Simulation summary

| crystal | space group | functional | r2SCAN adsorption energy of H relative to that of N [eV] |
|---|---|---|---|
| ordered HfGa1.5Al0.5 | Cmmm | r2SCAN meta-GGA | 0.91 |